tetragonal LiInSe2 (lithium selenoindate) (space group I4/mcm) by r2SCAN meta-GGA -> mean electron effective mass 0.23 electron masses
beta-GaAlO3 (space group C2/m), +2.4% biaxial strain in the (010) plane, other dimensions held by DFT (PBE) -> mean electron effective mass 0.29 electron masses
monoclinic Zn2GaAl3O8 (space group Cm), +2% axial strain in the [010] direction by DFT-LDA -> mean electron effective mass 0.30 electron masses
MgO (magnesium monoxide) by DFT (PBEsol) -> mean electron effective mass 0.34 electron masses
orthorhombic TaVO5 (space group Pmm2), +1.5% shear, axes [010] and [001] by DFT (PBE) -> mean electron effective mass 2.38 electron masses
orthorhombic Ti2N2O (space group Cmc2_1), +1.2% shear, axes [100] and [001] by DFT-LDA -> mean electron effective mass 0.93 electron masses
orthorhombic MnGeO4 (space group Cmmm) by mBJ (remark: not the ground state) -> mean electron effective mass 0.74 electron masses
CaC2-type barium dioxide by DFT (PBEsol) -> mean electron effective mass 0.56 electron masses
rhombohedral NiBi2PbO6 (space group R3) by DFT (PBEsol) (remark: doubtful) -> mean electron effective mass 1.46 electron masses
SnSiO4 (space group P63mc) by SCAN -> mean electron effective mass 0.49 electron masses
Mo4Se7S, sheet by MS2 -> mean electron effective mass 0.57 electron masses
orthorhombic Li2SiO3 (dilithium metasilicate) (space group Cmc2_1) by rev-vdW-DF2 -> mean electron effective mass 0.54 electron masses
YInGa2O6 (space group Cm), -2.4% uniaxial strain along [100] by DFT (PBE) -> mean electron effective mass 0.27 electron masses
monoclinic LiYO2 (space group P21/c), +2.4% biaxial strain in the (001) plane by vdW-DF-cx -> mean electron effective mass 0.47 electron masses
orthorhombic MgCdZn2O4 (space group Amm2), -0.75% axial strain in the [010] direction by r2SCAN+D3(BJ) -> mean electron effective mass 0.23 electron masses
CuPt-ordered InGaP2, +0.75% (0001) biaxial strain by mBJ -> mean electron effective mass 0.14 electron masses [expt.: InGaP2 (partially ordered, R3m): electron mass 0.08 m_e (film, from linear shift of interface free-electron to acceptor line in GaAs/InGaP2 heterostructure, magneto-photoluminescence)]
orthorhombic RbScHf2O6 (space group Amm2), under an applied pressure of 2.5 GPa by DFT (PBE) (remark: doubtful) -> mean electron effective mass 1.90 electron masses
GeSi3O8 (space group C2), -2.4% biaxial strain in the (001) plane by DFT (PBEsol) -> mean electron effective mass 0.58 electron masses
tetragonal LiAsZr2O6 (space group P4/mmm) by mBJ -> mean electron effective mass 0.65 electron masses
orthorhombic Ta2O5 (ditantalum pentoxide) (space group Pmm2), -3% (001) biaxial strain by r2SCAN meta-GGA -> mean electron effective mass 0.60 electron masses
tetragonal Pb2HfSnO6 (space group I4/m) by DFT (PBE) -> mean electron effective mass 0.31 electron masses
LuYAl2O6 (space group Imm2) by r2SCAN meta-GGA -> mean electron effective mass 0.80 electron masses
orthorhombic La2ScTaO7 (space group Cmmm), in the unit cell of La2LuTaO7 by SCAN -> mean electron effective mass 1.85 electron masses
BaHgF2Cl2 (space group R-3m) by DFT (PBE) -> mean electron effective mass 0.94 electron masses